Calculated properties

crystal & symmetry & case & functional & result \\
\hline
Nb5 S4 & I4/m & - & r2SCAN & r2SCAN work of adhesion to Al(001) 1.14 J m-2; r2SCAN interface energy with Al(001) 0.84 J m-2; wetting ratio with the aluminum (001) surface calculated using the r²SCAN meta-GGA 0.53 \\
β-zirconium monosilicide & - & partner: Al(001) & r2SCAN & r2SCAN work of adhesion to Al(001) 2.78 J m-2 \\
K1 La1 O2 & R-3m & partner: Al(001), face: (1 0 7) & r2SCAN & r2SCAN work of adhesion to Al(001) 0.11 J m-2 \\